Calculated properties

Crystal & Case & Functional & Charge-state transition level (1-/2-) referenced to the VBM [eV] & Charge-state transition level (1-/2-) under the CBM [eV] \\
\hline
ferroelectric orthorhombic HfO$_2$ & Si$_{\mathrm{Hf}}$, μ$_{tot}$(q = -1) = 1 μB, μ$_{tot}$(q = -2) = 0 μB & DD-r²SCAN & 5.67 & 1.21 \\